Simulation summary

Formula	Case	Theory	Remark	Result
Si(100)-(2×1), with one OH and one H on each dimer, and every OH on the same side of the row	C atom (in C6H10; bonded to 2 H and 2 C; one of 2 alike) of reacted 3-hexyne (inserted into a surface Si-Si bond), coverage 0.85 per nm²	HSE06 ΔSCF on r2SCAN+rVV10 geometries	other products may be lower	C 1s binding energy (referenced to the vacuum level of the adsorbate-free surface, calibrated to one measured line) 289.37 eV
the reaction Ni(cyclo[C(CHCH3)CHCHCHCH])(EtCp)* → Ni(EtCp)* + cyclo[C(CHCH3)CHCHCHCH]* on Ni(111)	-	harmonic transition-state theory on r2SCAN+rVV10//rev-vdW-DF2	the same calculation in rev-vdW-DF2 missed its lab check on barriers; its magnetic state may differ from rev-vdW-DF2's	base-10 logarithm of the forward reaction rate constant in s⁻¹ at 200 °C 7.8; base-10 logarithm of the forward reaction rate constant in s⁻¹ at 300 °C 8.8; base-10 logarithm of the forward reaction rate constant in s⁻¹ at 400 °C 9.5; log₁₀(k_−1/s⁻¹), reverse step, per site with θ = 1 for each reacting adsorbate, T = 300 °C 7.6
vacuum-separated ZrO₂ (001) slab containing 6 cation planes and constructed from the tetragonal structure (space group P42/nmc)	indexed on a 3.6 × 3.6 × 5.2 Å cell, with 1 × (O replaced by 2 Cl) on each face per 26 Å² cell	r2SCAN+rVV10	not checked against measurements; it may have no barrier to the lower form; only metastable	mean cation–anion bond length in cation layer 1 (numbered from the surface, average of the two faces) 2.188 angstrom; mean cation–anion bond length in cation layer 2 (numbered from the surface, average of the two faces) 2.163 angstrom; mean cation–anion bond length in cation layer 3 (numbered from the surface, average of the two faces) 2.166 angstrom
the gas-phase reaction AlBr2I → AlBrI + Br	-	a collision-limit estimate on ωB97M(2)//PBE0-D3(BJ) with Lindemann falloff	not checked against measurements	log₁₀ kub (s⁻¹), upper bound at T = 300 °C and p(N₂) = 100 Pa -23.0